First-principles data

Compound	Space group	Case	Theory	Remark	Result
pentatitanium trisilicide	P6_3/mcm	Cl hopping between interstitial positions, highest TS for 3D diffusion, Cl coordination: 6 Ti + 2 Si, off-lattice host Si	DFT-r2SCAN	-	shortest chlorine-titanium distance 2.26 angstrom; shortest chlorine-silicon distance 2.39 angstrom; Cl offset from the closest perfect-lattice Si position (a vacancy) 0.89 angstrom; Cl jump distance 3.68 angstrom
2HF-mediated cleavage of the Si–N bond in the SiO_xN_y cluster Si(OSiH3)(NH2)2–NHSiH3 in aqueous solution	-	associative reaction path, 1 M etchant as a preformed complex, 3 added explicit waters	ωB97M-V/SMD//B3LYP-D4	this method missed its lab check	G_rel of the product complex (25 °C, reference: infinitely separated reactants) -139.3 kJ mol⁻¹
non-crystalline In–Ga–Zn oxide with [In]:[Ga]:[Zn] = 10:1:1	-	O atom (neighbours Ga at 1.87 Å (which has 4 O), Ga at 1.88 Å (4 O), In at 2.07 Å (4 O)), quenched sample no. 6, free of defects	HSE06 ΔSCF on r2SCAN geometries	not checked against measurements; a learned potential made the glass	XPS chemical shift ΔEb of the O 1s level relative to its mean in the defect-free film 1.26 eV
anatase TiO2:F (I41/amd) with F_O on 1.56% of O sites, 9.1×10²⁰ cm⁻³	-	periodically repeated neutral dopants, lattice constants fixed at the undoped r2SCAN values, no SOC	DFT-r2SCAN	not checked against measurements	VBM energy of the doped crystal relative to the pristine VBM, after alignment at the host cores -0.046 eV; retained spectral weight at the valence band maximum (VBM) 97 %; projection of the VBM state onto F 0.1 %; host-core-aligned shift of the conduction band minimum (CBM) with doping 0.029 eV; unfolded spectral weight of the conduction band minimum 99 %; CBM weight on F 0.0 %
IGZO	P2/m	Al(Ga)-Li(Zn) associate, ordered cation arrangement, net magnetization 1 μB (q = 0), 0 μB (q = -1)	DFT-HSE06	the pair isn't bound at some charges	acceptor ionization energy (-/0) 0.51 eV; (-/0) defect level below the bottom of the conduction band 2.51 eV
Si on Hf's site near the interface of monoclinic HfO2(001) on amorphous SiO2	-	site 5.8 Å inside monoclinic HfO2, counted from interface 1, coordinated to 7 O	DFT-r2SCAN	one site in one model; includes a wider rearrangement of the stack; involves a charge at which the stack's own anions bond to each other; the same calculation in HSE06 missed its lab check	Fermi level above the monoclinic HfO2 VBM at which charge states +2 and 0 have equal formation energy 0.31 eV
Si monovacancy near the interface between Al2O3 and Si(001)	-	3.0 Å into the Si from interface 2, the lower (001) face of Si against Al2O3, at a site bonded to 4 Si, Fermi level at the VBM of Si, against Si	DFT-r2SCAN	one site in one model; not checked against measurements	formation energy for a defect charge of -1 4.52 eV
AlN(0001) with a 3:4 ratio of adsorbed F to top-layer Al	-	F atom (bonded to H, and to Al of the surface) of intact adsorbed HF, surface coverage 1.00 nm⁻²	r2SCAN+rVV10	the slab has an unscreened polarization field; partly dissociated, with a bond stretched by over 18%; a bond of the surface opens	fluorine–hydrogen bond length 1.16 angstrom; d(F–Al_surf) 1.77 angstrom; z coordinate relative to the highest non-hydrogen atom of the slab without adsorbate 0.0 angstrom
amorphous In-Ga-Zn oxide (In:Ga:Zn = 1:2:1)	-	O atom (bonded to 1 In and 2 Ga; to 2 Ga and 1 Zn without the defect; 3.03 Å from the defect) at interstitial H (charge +1; as a hydroxyl; nearest metals Ga at 2.5 Å, Zn at 2.5 Å, Zn at 2.6 Å, In at 2.8 Å and Ga at 3.0 Å)	DFT-r2SCAN	not checked against measurements; a learned potential made the glass; without the cell's charged background, about 0.2 eV higher per unit of positive charge; with the core hole its sign may differ	initial-state chemical shift of the O 1s binding energy from its mean in the defect-free film 0.17 eV; change in the atom's initial-state O 1s binding energy on introducing the defect -0.31 eV
amorphous SiO2 slab bearing 4.1 OH per square nanometer of surface	-	band of the bend of OH bonded to Si (mixed with the motion of the slab's own bonds; Si-O stretch of OH bonded to Si; the 2nd highest in wavenumber of 3 such; one mode per cell) at the reacting site before the step O-H* + SiMe2(NMe2)2 → O-SiMe(NMe2)2* + CH4, cell area 1.5 nm²	DFT-PBEsol	not checked against measurements; one small patch, and a learned potential made the glass; less sure, as it couples to atoms that were held; rough, from few k-points	integrated IR absorption intensity per cell, summed over both in-plane polarisations 190 km/mol
bixbyite indium sesquioxide	Ia-3	point defect Be(In), charge state -1, C1 symmetry	HSE06 at r2SCAN's lattice	-	interatomic distance d_Be–O from the defect Be, averaged over 3 adjacent O atoms 1.624 angstrom
Mo_3 cluster on the clean m-WO3(001) surface	-	lowest-energy structure found, unreacted with the surface	DFT-PBEsol	the same calculation in r2SCAN+rVV10 missed its lab check; an atom lies within the surface; may include a change of the surface itself; rests on an intact structure that is metastable against reacting with the surface	energy gain per atom on clustering of isolated adatoms (positive if clustering is favorable) -0.36 eV
an O vacancy near the interface of amorphous SiO2 on β-Ga2O3(010)	-	3.7 Å into the β-Ga2O3 from interface 1, at a site bonded to 3 Ga, Fermi level at the VBM of β-Ga2O3, against O2 molecules	DFT-r2SCAN	one site in one model; not checked against measurements	formation energy for a defect charge of +2 0.59 eV; formation energy for a defect charge of +1 2.91 eV; formation energy for a defect charge of 0 4.85 eV
antipolar Pbca phase of Hf0.5Zr0.5O2 with Al substituted on 12.5% of the cation sites and 3.12% of the O sites vacant for charge compensation	-	+2% biaxial strain relative to the polar phase's (001) plane, lowest-energy orientation for this phase, one Hf14Zr14Al4O62 SQS cell	DFT-PBEsol	not checked against measurements	calculated Eg (counting any defect levels) 3.68 eV
GeH(OH)2-GeH3 + F⁻ + NH4⁺ in water, Ge-Ge bond cleavage (cluster model of germanium)	-	with 3 extra waters treated explicitly, 1 mol L⁻¹ preassembled etchant, via an associative path other than the lowest path identified	r2SCAN-D4/SMD//B3LYP-D4	this method missed its lab check; ωB97M-V's barriers for Ge and SiGe are far above those from measured etch rates	effective activation Gibbs energy at 25 °C (maximum rise above the lowest preceding minimum, reactants included) 113.1 kJ mol⁻¹
parallel bilayer of GaSe-type InS in AbbA AbbA stacking	-	anion positions in capital letters, lowest atomic plane first	DFT (LDA)	not checked against measurements	E − E(AbbA BccB) 76.27 meV per unit cell; vertical separation between the closest atomic planes of neighboring layers 3.608 angstrom